Within rev-vdW-DF2, a 2-atom Ni nanocluster on the hydroxylated α-Al₂O₃(0001) surface carrying 15.3 bridging OH per nm² (lowest form found, unreacted with the surface) (remark: the same calculation in r2SCAN+rVV10 missed its lab check) is found to have an E_b/n relative to isolated adatoms (positive = attractive) of 0.79 eV, an energy cost of splitting off one atom as an isolated adatom of 1.57 eV and a formation energy per metal atom (reference: bulk metal) of 2.78 eV.
Within r2SCAN+rVV10, Sn_3 cluster adsorbed on Mo(110) (lowest form found, unreacted with the surface) (remark: this method missed its lab check) is found to have an E_b/n relative to isolated adatoms (positive = attractive) of 0.12 eV, an energy cost of splitting off one atom as an isolated adatom of 0.15 eV and a mean adsorption energy per atom relative to free atoms (positive = exothermic) of 4.77 eV.
Within r2SCAN+rVV10, a 3-atom In cluster on Si(111), with one H on each top Si atom (lowest form found, unreacted with the surface) (remark: this method missed its lab check; rests on an intact structure that is metastable against reacting with the surface) is found to have an E_b/n relative to isolated adatoms (positive = attractive) of 0.48 eV, an energy cost of splitting off one atom as an isolated adatom of 0.89 eV and a mean adsorption energy per atom relative to free atoms (positive = exothermic) of 1.24 eV.
a 2-atom Pd cluster on bare TiN(100) (lowest form found, unreacted with the surface) was studied in r2SCAN+rVV10 (remark: this method missed its lab check; the program warned about an electronic state), where its E_b/n relative to isolated adatoms (positive = attractive) equals 0.32 eV and its energy cost of splitting off one atom as an isolated adatom equals 0.65 eV.
Pd_4 cluster adsorbed on Cu(100) (lowest form found, unreacted with the surface) was studied in RPBE (remark: the same calculation in r2SCAN+rVV10 missed its lab check; a larger cell may hold a lower, longer shape), where its E_b/n relative to isolated adatoms (positive = attractive) equals 0.15 eV, its energy cost of splitting off one atom as an isolated adatom equals 0.21 eV, its mean adsorption energy per atom relative to free atoms (positive = exothermic) equals 3.02 eV and its dissociation energy into adsorbed 2-atom and 2-atom clusters equals 0.28 eV.
Within r2SCAN+rVV10, Au_5 cluster on α-cristobalite SiO₂(101) with 4.9 single silanols per nm² (lowest form found, unreacted with the surface) (remark: this method missed its lab check) is found to have an E_b/n relative to isolated adatoms (positive = attractive) of 1.65 eV, a formation energy per metal atom (reference: bulk metal) of 1.62 eV, a mean adsorption energy per atom relative to free atoms (positive = exothermic) of 2.20 eV and a dissociation energy into adsorbed 3-atom and 2-atom clusters of 1.65 eV.
a cluster of 4 Co atoms on the bare GaN(101̄0) surface (lowest form found, unreacted with the surface) was studied in r2SCAN+rVV10 (remark: this method missed its lab check; the flat form isn't level), where its E_b/n relative to isolated adatoms (positive = attractive) equals 0.63 eV, its energy cost of splitting off one atom as an isolated adatom equals 0.83 eV, its mean adsorption energy per atom relative to free atoms (positive = exothermic) equals 3.43 eV and its dissociation energy into adsorbed 2-atom and 2-atom clusters equals 0.75 eV.
a cluster of 2 Mo atoms on the bare ZrN(100) surface (lowest form found, unreacted with the surface) was studied in r2SCAN+rVV10 (remark: this method missed its lab check), where its E_b/n relative to isolated adatoms (positive = attractive) equals 0.80 eV, its energy cost of splitting off one atom as an isolated adatom equals 1.59 eV, its formation energy per metal atom (reference: bulk metal) equals 2.50 eV and its mean adsorption energy per atom relative to free atoms (positive = exothermic) equals 3.49 eV.
a 3-atom Mo cluster on bare CoSi₂(111), ending in a Si-Co-Si trilayer (lowest form found, unreacted with the surface) was studied in r2SCAN+rVV10 (remark: this method missed its lab check; a much lower form may have been missed; rests on an intact structure that is metastable against reacting with the surface), where its E_b/n relative to isolated adatoms (positive = attractive) equals -1.31 eV, its energy cost of splitting off one atom as an isolated adatom equals -1.74 eV, its formation energy per metal atom (reference: bulk metal) equals 1.29 eV and its mean adsorption energy per atom relative to free atoms (positive = exothermic) equals 4.69 eV.
a 2-atom Co cluster on chlorinated monoclinic HfO2(-111), with 2.3 terminal Cl and 6.9 bridging Cl per nm² (lowest form found, including any reaction with the surface) was studied in rev-vdW-DF2 (remark: the same calculation in r2SCAN+rVV10 missed its lab check; it reacts with the surface, and a lower structure may well be missing), where its E_b/n relative to isolated adatoms (positive = attractive) equals 0.93 eV, its formation energy per metal atom (reference: bulk metal) equals 1.92 eV and its mean adsorption energy per atom relative to free atoms (positive = exothermic) equals 3.25 eV.
Rh_6 on single-layer MoTe₂ (lowest form found, unreacted with the surface) was studied in PBEsol (remark: the same calculation in r2SCAN+rVV10 missed its lab check; rests on an intact structure that is metastable against reacting with the surface), where its E_b/n relative to isolated adatoms (positive = attractive) equals 0.75 eV, its energy cost of splitting off one atom as an isolated adatom equals 1.12 eV, its formation energy per metal atom (reference: bulk metal) equals 2.00 eV, its mean adsorption energy per atom relative to free atoms (positive = exothermic) equals 4.68 eV, its dissociation energy into adsorbed 4-atom and 2-atom clusters equals 0.41 eV and its dissociation energy into adsorbed 3-atom and 3-atom clusters equals 2.13 eV.
Ti_2 cluster adsorbed on Ta(110) (lowest form found, unreacted with the surface) was studied in RPBE (remark: the same calculation in r2SCAN+rVV10 missed its lab check), where its E_b/n relative to isolated adatoms (positive = attractive) equals 0.16 eV, its energy cost of splitting off one atom as an isolated adatom equals 0.32 eV, its formation energy per metal atom (reference: bulk metal) equals 0.22 eV and its mean adsorption energy per atom relative to free atoms (positive = exothermic) equals 4.59 eV.
a 4-atom tungsten cluster supported on bare β-Mo₂N(001) (lowest form found, unreacted with the surface) was studied in RPBE (remark: the same calculation in r2SCAN+rVV10 missed its lab check; rests on an intact structure that is metastable against reacting with the surface), where its E_b/n relative to isolated adatoms (positive = attractive) equals 0.97 eV, its energy cost of splitting off one atom as an isolated adatom equals 1.94 eV, its formation energy per metal atom (reference: bulk metal) equals 1.98 eV, its mean adsorption energy per atom relative to free atoms (positive = exothermic) equals 5.68 eV and its dissociation energy into adsorbed 2-atom and 2-atom clusters equals 2.48 eV.
a 2-atom Ag cluster on Ru(0001), with a full layer of H in fcc hollows (lowest form found, unreacted with the surface) was studied in r2SCAN+rVV10 (remark: this method missed its lab check), where its E_b/n relative to isolated adatoms (positive = attractive) equals 0.11 eV, its energy cost of splitting off one atom as an isolated adatom equals 0.21 eV, its formation energy per metal atom (reference: bulk metal) equals 1.07 eV and its mean adsorption energy per atom relative to free atoms (positive = exothermic) equals 2.10 eV.
a 3-atom Ta cluster on monolayer 1T-HfS2 (lowest form found, unreacted with the surface) was studied in r2SCAN+rVV10 (remark: this method missed its lab check; a much lower form may have been missed; rests on an intact structure that is metastable against reacting with the surface), where its E_b/n relative to isolated adatoms (positive = attractive) equals 0.10 eV, its energy cost of splitting off one atom as an isolated adatom equals 1.07 eV, its formation energy per metal atom (reference: bulk metal) equals 3.03 eV and its mean adsorption energy per atom relative to free atoms (positive = exothermic) equals 5.28 eV.
a cluster of 4 W atoms on the bare TaC(100) surface (lowest form found, unreacted with the surface) was studied in r2SCAN+rVV10 (remark: this method missed its lab check), where its E_b/n relative to isolated adatoms (positive = attractive) equals 2.06 eV, its energy cost of splitting off one atom as an isolated adatom equals 3.69 eV, its formation energy per metal atom (reference: bulk metal) equals 2.00 eV, its mean adsorption energy per atom relative to free atoms (positive = exothermic) equals 6.35 eV and its dissociation energy into adsorbed 2-atom and 2-atom clusters equals 3.53 eV.
Within PBEsol, Ni_3 cluster adsorbed on Ti(0001) (lowest form found, unreacted with the surface) (remark: the same calculation in r2SCAN+rVV10 missed its lab check; the program warned about an electronic state; the slab's magnetism may be an artefact) is found to have an E_b/n relative to isolated adatoms (positive = attractive) of 0.12 eV, an energy cost of splitting off one atom as an isolated adatom of 0.24 eV, a formation energy per metal atom (reference: bulk metal) of -0.26 eV and a mean adsorption energy per atom relative to free atoms (positive = exothermic) of 5.72 eV.
a 6-atom Cu cluster on bare tetragonal W2N(001), of the β-Mo2N type (lowest form found, unreacted with the surface) was studied in RPBE (remark: the same calculation in r2SCAN+rVV10 missed its lab check; the surface is metastable, as it has a lower form; the flat form isn't level), where its E_b/n relative to isolated adatoms (positive = attractive) equals 0.06 eV, its energy cost of splitting off one atom as an isolated adatom equals -0.10 eV, its formation energy per metal atom (reference: bulk metal) equals 0.08 eV, its mean adsorption energy per atom relative to free atoms (positive = exothermic) equals 2.96 eV, its dissociation energy into adsorbed 4-atom and 2-atom clusters equals 0.84 eV and its dissociation energy into adsorbed 3-atom and 3-atom clusters equals 0.50 eV.
Within HSE06+D3(BJ)//r2SCAN+rVV10, a 2-atom Pt cluster on monolayer MoS2 (lowest form found, unreacted with the surface) (remark: the same calculation in r2SCAN+rVV10 missed its lab check) is found to have an E_b/n relative to isolated adatoms (positive = attractive) of 0.12 eV, an energy cost of splitting off one atom as an isolated adatom of 0.25 eV and a mean adsorption energy per atom relative to free atoms (positive = exothermic) of 3.12 eV.
Within PBEsol, Ag_6 on single-layer WSe₂ (lowest form found, unreacted with the surface) (remark: the same calculation in r2SCAN+rVV10 missed its lab check) is found to have an E_b/n relative to isolated adatoms (positive = attractive) of 1.21 eV, a formation energy per metal atom (reference: bulk metal) of 1.19 eV, a mean adsorption energy per atom relative to free atoms (positive = exothermic) of 1.90 eV, a dissociation energy into adsorbed 4-atom and 2-atom clusters of 2.24 eV and a dissociation energy into adsorbed 3-atom and 3-atom clusters of 2.60 eV.
a 2-atom Co cluster on monolayer h-BN (lowest form found, unreacted with the surface) was studied in HSE06+D3(BJ)//r2SCAN+rVV10 (remark: the same calculation in r2SCAN+rVV10 missed its lab check), where its E_b/n relative to isolated adatoms (positive = attractive) equals 0.86 eV, its energy cost of splitting off one atom as an isolated adatom equals 1.72 eV and its mean adsorption energy per atom relative to free atoms (positive = exothermic) equals 1.04 eV.
a 5-atom Cu cluster on bare GaAs(110) (lowest form found, unreacted with the surface) was studied in PBEsol (remark: the same calculation in r2SCAN+rVV10 missed its lab check; may include a change of the surface itself; an atom lies within the surface), where its E_b/n relative to isolated adatoms (positive = attractive) equals 0.74 eV, its formation energy per metal atom (reference: bulk metal) equals 0.83 eV, its mean adsorption energy per atom relative to free atoms (positive = exothermic) equals 3.24 eV and its dissociation energy into adsorbed 3-atom and 2-atom clusters equals 0.98 eV.
the Ta_2 cluster on the clean wurtzite ZnO(101̄0) surface (lowest form found, including any reaction with the surface) was studied in r2SCAN+rVV10 (remark: this method missed its lab check; it reacts with the surface, and a lower structure may well be missing), where its E_b/n relative to isolated adatoms (positive = attractive) equals 0.99 eV, its formation energy per metal atom (reference: bulk metal) equals -0.40 eV and its mean adsorption energy per atom relative to free atoms (positive = exothermic) equals 8.70 eV.
a 5-atom Ta cluster on Ir(111) (lowest form found, unreacted with the surface) was studied in PBEsol (remark: the same calculation in r2SCAN+rVV10 missed its lab check), where its E_b/n relative to isolated adatoms (positive = attractive) equals -0.26 eV, its formation energy per metal atom (reference: bulk metal) equals 0.38 eV, its mean adsorption energy per atom relative to free atoms (positive = exothermic) equals 8.55 eV and its dissociation energy into adsorbed 3-atom and 2-atom clusters equals 0.30 eV.